First-principles data

According to ωB97M-V//ωB97X-D3(BJ), the gas-phase ligand exchange WF6 + GeH4 → WHF5 + GeH3F (remark: not checked against measurements) has a 298 K reaction enthalpy of 115.6 kJ/mol, a free enthalpy of reaction ΔrG at 100 °C and 1 bar of 96.7 kJ/mol, a free enthalpy of reaction ΔrG at 200 °C and 1 bar of 92.1 kJ/mol, a free enthalpy of reaction ΔrG at 300 °C and 1 bar of 87.6 kJ/mol and a free enthalpy of reaction ΔrG at 400 °C and 1 bar of 83.2 kJ/mol. At the PBE0-D3(BJ)//ωB97X-D3(BJ) level, the abstraction reaction Al(CH3)2Cl + Br → Al(CH2)(CH3)Cl + HBr in the gas phase shows a 298 K reaction enthalpy of 44.8 kJ/mol.